Computed values

Within TASK, V_O–N complex near the a-HfO<sub>2</sub>/a-SiO<sub>2</sub> interface (d<sub>int</sub> = 1.2 Å (in a-HfO<sub>2</sub>, from interface #1)) (remark: one site in one model; shallow levels aren't counted; the passivant doesn't stay bonded at the defect; includes a wider rearrangement of the stack; a more oxidized form may be more stable) is found to have a lowest-formation-energy charge state with the Fermi level at the valence band edge of amorphous HfO<sub>2</sub> of 5 e and a q(E<sub>F</sub> = E<sub>CBM</sub>), a-HfO<sub>2</sub> of -1 e.

Within TASK, Hf_Al defect near the interface between amorphous HfO<sub>2</sub> and the amorphous Al<sub>2</sub>O<sub>3</sub> beneath it (interface 1, depth 1.1 Å into a-Al<sub>2</sub>O<sub>3</sub>, 5 oxygen neighbors) (remark: one site in one model; shallow levels aren't counted) is found to have a lowest-formation-energy charge state with the Fermi level at the valence band edge of amorphous HfO<sub>2</sub> of 1 e and a q(E<sub>F</sub> = E<sub>CBM</sub>), a-HfO<sub>2</sub> of -1 e.